Calculated properties

formula & symmetry & functional & result \\
\hline
CaNiSb & I4$_{1}$md & r2SCAN & plasma frequency ω$_{p}$ 3.70 eV; root mean square (RMS) electron velocity on the Fermi surface 5.08 ×10⁵ m/s; ρλ 18.7 ×10⁻¹⁶ Ω m²; minimum unscreened plasma frequency 3.68 eV; largest intraband plasma frequency 3.75 eV; product of resistivity and electron mean free path along the most favourable axis 17.7 ×10⁻¹⁶ Ω m² \\
Al$_{8}$CaLa$_{3}$ & R3m & r2SCAN & 5d-projected electron count per La site in the occupied bands 2.4; mean energy of the filled lanthanum 5d states measured from the Fermi level -2.07 eV; 4f-projected electron count per La site in the occupied bands 0.2; mean energy of the filled lanthanum 4f states measured from the Fermi level -1.36 eV; 3p-projected electron count per Al site in the occupied bands 2.2; mean energy of the filled aluminum 3p states measured from the Fermi level -2.80 eV \\
FeSiW & F$\bar{4}$3m & r2SCAN & r2SCAN-calculated gap in the absence of spin-orbit effects 0.17 eV \\
Pt$_{2}$Ru & Cmcm & r2SCAN & mean net atomic charge of Ru from Bader analysis 0.43 e; mean net atomic charge of Pt from Bader analysis -0.22 e \\